Pt₄Co₂PdNi (space group Amm2) by DFT-PBEsol -> formation energy 0.0 eV/atom
Sr₃Sc₂O₇ (space group I4/mmm) by DFT-r2SCAN -> formation energy -3.0 eV/atom
ordered W₀.₅Mo₀.₅CrC (space group Pm) by DFT-r2SCAN -> formation energy 0.0 eV/atom
ordered InAs₀.₂Sb₀.₈ (space group I-4) by DFT-PBEsol -> formation energy -0.1 eV/atom
Be₂CuAlTe₄ (space group I-42m) by SevenNet-l3i5 (machine-learned potential) -> formation energy -0.3 eV/atom
Fe7Pt (space group P4/mmm) by DFT-r2SCAN -> formation energy -0.1 eV/atom
InBiSe₂ (space group C2/m) by DFT-PBEsol -> formation energy -0.4 eV/atom
Ir8Si (space group I4/mmm) by DFT-r2SCAN -> formation energy 0.0 eV/atom
CdAl₄Se₇ (space group C2/c) by DFT-PBEsol -> formation energy -0.7 eV/atom
SrNiPb₃ (space group I4mm) by r²SCAN+rVV10 (remark: doubtful: it includes the strain energy of another functional's geometry) -> formation energy -0.3 eV/atom
KAgCl₃ (space group R-3c) by DFT-HSE06 (remark: doubtful: it includes the strain energy of another functional's geometry) -> formation energy -1.0 eV/atom
Fe₆Co (space group R-3m) by MACE-MPA-0 (machine-learned potential) -> formation energy 0.0 eV/atom
Ti₂Ni₆B (space group Fm-3m) by DFT-PBEsol -> formation energy -0.4 eV/atom
FePdNi₂N (space group P4/mmm) by TM -> formation energy -0.1 eV/atom
La2YBiO4Te2 (space group Amm2) by DFT-r2SCAN -> formation energy -2.7 eV/atom
HfZn₃AlGa₂ (space group C2/m), ordered, space group C2/m, 33% unlike pairs by DFT-r2SCAN -> formation energy -0.2 eV/atom
tetragonal Cd₃P₂ by MACE-MPA-0 (machine-learned potential) -> formation energy -0.1 eV/atom; vs expt.: formation enthalpy -113 kJ/mol (298 K)
Ti₇InN₂ (space group Fm-3m) by MACE-MPA-0 (machine-learned potential) -> formation energy -0.8 eV/atom
TaRh2 (space group Immm) by RPA@PBEsol (remark: doubtful: it includes the strain energy of another functional's geometry) -> formation energy -0.4 eV/atom
MgScSi6 (space group P4/mmm) by DFT (LDA) (remark: doubtful: it includes the strain energy of another functional's geometry) -> formation energy 0.0 eV/atom
ordered Sn₀.₇₅Si₀.₂₅O₂ (space group I-42m) by DFT-PBEsol -> formation energy -1.9 eV/atom
HfMoPtS6 (space group Cm) by rVV10 -> formation energy -0.9 eV/atom
YTaGe (space group I4/mmm) by vdW-DF3-opt2 (remark: doubtful: it includes the strain energy of another functional's geometry) -> formation energy -0.6 eV/atom
Zr₂FeGaC (space group P4/mmm) by DFT-PBEsol (remark: not the ground state) -> formation energy -0.5 eV/atom
Nb2GeAs3 (space group P-4m2) by DFT-PBEsol -> formation energy -0.5 eV/atom
Rb₂AsSnH (space group P2₁/m) by DFT-PBEsol -> formation energy -0.3 eV/atom
LuIBr (space group P21/m) by vdW-DF-C09 -> formation energy -1.7 eV/atom
Ge3SiC6 (space group R3m) by DFT-HSE06 (remark: doubtful: it includes the strain energy of another functional's geometry) -> formation energy 0.9 eV/atom
ordered Sb₂SSe₁.₅Te₀.₅ (space group Pm) by DFT (LDA) (remark: doubtful: it includes the strain energy of another functional's geometry) -> formation energy -0.2 eV/atom
Al₃S₄ (space group C2/m) by MS0 -> formation energy -1.0 eV/atom
Cd2Al2S2Se3 (space group P-3m1) by PBEsol+D3 (remark: doubtful: it includes the strain energy of another functional's geometry) -> formation energy -0.8 eV/atom
Co₃Ir₂Si₅ (space group C2/m) by DFT-HSE06 (remark: doubtful: it includes the strain energy of another functional's geometry) -> formation energy -0.3 eV/atom